Simulation summary

formula & symmetry & system & theory & remark & result \\
\hline
CrPS$_{3}$Te & - & Zn atom occupying a Cr lattice site in a sheet, substitution level 1/6 & LDA & - & net magnetic moment of the simulation cell (spin only) 14 μ_B; max. atomic spin moment m$_{s}$ 2.928 μ_B \\
Co$_{2}$PtNiAl$_{4}$ & #166 & neutral antisite Co on the Ni sublattice, 32 atoms per supercell & HSE06 & - & DOS near E$_{F}$ (about ±0.4 eV) 0.218 states/eV per atom; spin polarisation near the Fermi level 16.96 %; net magnetic moment of the simulation cell (spin only) 11.14 μ_B; max. atomic spin moment m$_{s}$ 1.536 μ_B \\
TaW$_{3}$MoN$_{5}$ & #156 & O atom occupying a N lattice site (site 1 of 5), substitution level 1/20 & r²SCAN+D3(BJ)-ATM & - & DOS near E$_{F}$ (about ±0.4 eV) 0.393 states/eV per atom \\
In$_{6}$ReO$_{12}$ & #148 & neutral O monovacancy (4-fold site), vs. pure elements, 38 atoms/cell & PBEsol & - & formation energy E$_{f}$ 3.24 eV \\
RbScTe$_{2}$ & #166 & - & r²SCAN+D3(BJ)-ATM & - & calculated max. energy gap near E$_{F}$ 1.141 eV; calculated electronic gap between occupied and empty levels 1.141 eV \\
SrAu2SnS4 & I222 & (100) surface, 9.7 Å film & vdW-DF2 & - & ionisation energy 5.95 eV \\
HfFe$_{6}$Sn$_{6}$ & #191 & (10$\bar{1}$1) slab, 12.2 Å thick film & PBEsol & not the ground state & average nearest-neighbour interatomic distance 2.593 Å; height difference between the highest and lowest nuclei in the film 11.22 Å; minimum interatomic distance 2.409 Å \\
KSr$_{2}$RuO$_{5}$ & #71 & - & PBEsol & not the ground state & lowest zone-centre optic mode frequency (negative when imaginary) 74.02 1/cm \\